{"compound": "scheelite zirconium germanate", "system": "neutral oxygen vacancy (V(O)), O-rich", "method": "r2SCAN meta-GGA", "defect formation enthalpy ΔHf [eV]": 4.4}
{"compound": "monoclinic Ru₂PdPt", "space_group": "P2/m", "method": "r2SCAN meta-GGA", "remark": "with spin-orbit coupling", "E_compound − E_competing phases [meV atom⁻¹]": 42}
{"compound": "orthorhombic zinc disulfide", "space_group": "Pnnm", "method": "HSE06 hybrid DFT", "V/N [Å^3/atom]": 18}
{"compound": "monoclinic Cu₂CdGeSeS₃", "space_group": "Cm", "method": "r2SCAN meta-GGA", "density ρ [g/cm^3]": 4.92, "E_compound − E_competing phases [meV atom⁻¹]": 14, "cohesive energy per atom [eV per atom]": 3.51}
{"compound": "La2BiTaO7", "space_group": "Cmcm", "method": "r2SCAN+rVV10", "average electron effective mass [m_0]": 0.67}
{"compound": "tialite (aluminium titanate)", "method": "r2SCAN meta-GGA", "magnetization M [μB/atom]": 0.0}
{"compound": "VO(AsO4)", "space_group": "P4/n", "method": "HSE06 hybrid DFT", "calculated electronic band gap [eV]": 3.8}
{"compound": "orthorhombic BaCaMg₂Nb₂N₆", "space_group": "Pmmn", "method": "r2SCAN meta-GGA", "density ρ [g/cm^3]": 4.85, "E_compound − E_competing phases [meV atom⁻¹]": 67, "cohesive energy per atom [eV per atom]": 5.31}